DFT results

Within mBEEF, a substitutional Ta impurity at the vanadium site (Ta_V) in VAl4O7 (Cmcm, #63) (substitution level 1/4) is found to have a largest local spin magnetic moment μ_spin of 2.716 μ_B.
Within vdW-DF2, the (110) surface of Ni2Ge3O8 (C2/m) (4.9 Å film) is found to have a largest local spin magnetic moment μ_spin of 1.574 μ_B.